| Crystal | Symmetry | System | Method | Result |
|---|---|---|---|---|
| 4H-SiC | P6_3mc | complex formed by an interstitial F atom and an interstitial O atom, 4H polytype, charge -1, Cs symmetry, local vibrational mode: the only one, an asymmetric C-O-Si stretch | HSE06 at r2SCAN's lattice | wave number within the harmonic approximation 1219 cm-1 |
| Rh | Fm-3m | hydrostatic tensile loading | r2SCAN | triaxial modulus 3B (three times the bulk modulus) 842 GPa |